DFT results

* glassy InGaZnO4, O atom (bonded to 1 In and 2 Ga; 3.02 Å from the defect) at interstitial H (charge +1; as a hydroxyl; nearest metals Ga at 2.4 Å, Zn at 2.5 Å, In at 2.7 Å, Ga at 2.8 Å and In at 3.1 Å): r2SCAN (remark: such values missed their lab check; a learned potential made the glass) nuclear quadrupole coupling constant C_Q of ¹⁷O 5.35 MHz, electric field gradient asymmetry parameter 0.59